DFT results

Ru2Al3 in I4/mmm, Bi on Al's site, the lowest of the inequivalent sites, rich limits set by the pure elements or spontaneous vacancies, ignoring other compounds by DFT (r2SCAN) (remark: not checked against measurements) → Bi impurity formation energy in the Ru-rich limit, referenced to bulk Bi 1.78 eV, Bi impurity formation energy in the Al-rich limit, referenced to bulk Bi 3.06 eV
amorphous indium zinc oxide with an atomic In:Zn ratio of 5:1, O atom (bonded to 3 In and 1 Zn; 3.29 Å from the defect) at an O vacancy holding one H (charge +1; as H on metal; the missing O was bonded to 2 In and 2 Zn; nearest metals Zn at 1.9 Å, In at 2.2 Å, In at 2.3 Å, Zn at 2.7 Å and In at 3.8 Å) by HSE06 on r²SCAN geometries (remark: such values missed their lab check; a learned potential made the glass; the sign means little, as η is near 1) → ¹⁷O quadrupolar coupling constant C_Q -2.98 MHz
TiF4 adsorbed on Si-terminated C54-TiSi2(111) precovered with 17.6 H per nm², 1.36 nm² cell by rev-vdW-DF2 (remark: the surface itself rearranges; the layer has a lower arrangement that the search missed; the search may have missed a lower arrangement of the layer; may include a further rebuilding of the surface) → net QTAIM charge on the adsorbate -0.05 e, ΔΦ_ads 0.06 eV, largest harmonic frequency of the adsorbed species 768 cm^-1
CCC adsorbed on Ru(10-15) precovered with 14.8 O per nm², 1.35 nm² cell by rev-vdW-DF2 (remark: the surface itself rearranges; the layer rearranges into a higher form than its reference, and a lower one may exist; the search may have missed a lower arrangement of the layer) → net QTAIM charge on the adsorbate -1.12 e, ΔΦ_ads -0.12 eV, largest harmonic frequency of the adsorbed species 1248 cm^-1